Computed values

H-covered Ge(111) with one adatom bound to each topmost Ge, etch step (*Ge)GeBr3 + HCl(g) → *GeH + GeBr3Cl(g) (HCl breaking the last Ge-Ge back bond), lateral cell size: 1.25 nm² by r2SCAN+rVV10 -> Ge-Cl distance at the transition state (a bond that the reaction forms) 2.69 Å, Ge-H distance at the transition state (a bond that the reaction forms) 1.92 Å, Cl-H distance at the transition state (a bond that the reaction breaks) 1.84 Å, Ge-Ge distance at the transition state (a bond that the reaction breaks) 3.04 Å, lower bound on the transition state's imaginary frequency 905 cm-1
(100) surface of Si0.5Ge0.5 in the 2×1 reconstruction with one H at each end of every dimer, etch step (*Ge)(*Si)(*SiH)GeH + HCl(g) → (*Ge)(*Si)GeHCl + *SiH2 (HCl breaking the Ge-Si dimer bond), Ge site, starting neighbours H 1.54 Å, Si 2.40 Å, Si 2.46 Å, Ge 2.44 Å, the 2.46 Å bond breaks, 1.22 nm² surface cell by r2SCAN+rVV10 (remark: one random arrangement of the alloy) -> Ge-Cl distance at the transition state (a bond that the reaction forms) 3.20 Å, Si-H distance at the transition state (a bond that the reaction forms) 1.71 Å, Cl-H distance at the transition state (a bond that the reaction breaks) 1.92 Å, Ge-Si distance at the transition state (a bond that the reaction breaks) 3.02 Å, lower bound on the transition state's imaginary frequency 651 cm-1